compound	symmetry	functional	density of states at the Fermi energy [per eV per atom]
Sr2PdAu7	P-4m2	r²SCAN	0.20
Ag6ZnGa8	R-3	r²SCAN	0.29
BaCu5Au7	Imm2	r²SCAN	0.22
Y3Ir2Ge4	C2/m	r²SCAN	0.25
EuMoON2	P1	r²SCAN	0.68
LaAuSi	Immm	r²SCAN	0.28
YV2Ir2	I4/mmm	r²SCAN	0.50
Mg6PtCu5	Cmmm	r²SCAN	0.30